First-principles data

r2SCAN shifted to the HSE06 gap predicts that Pb3Cs2 (#15) has an electronic part of the relative permittivity (εel) of 32.9, an index of refraction n for 589 nm light of 3.40, an optical birefringence (λ → ∞) of 5.394, a birefringence value (Δn) at λ = 589 nm of 1.130, a direct absorption onset at α = 1 μm⁻¹ of 0.30 eV and a calculated offset of the absorption onset above the band gap of 0.10 eV.

r2SCAN shifted to the HSE06 gap gives ordered Rb0.5K0.5F3 (#12) an electronic part of the relative permittivity (εel) of 4.76, a direct absorption onset at α = 1 μm⁻¹ of 2.77 eV, a calculated offset of the absorption onset above the band gap of 0.00 eV, a direct absorption onset at α = 10 μm⁻¹ of 2.77 eV, an α at 589 nm (direct transitions only) of 0.00 per μm and a photovoltaic efficiency limit of a 0.5 μm film from direct optical transitions of 7.6 %.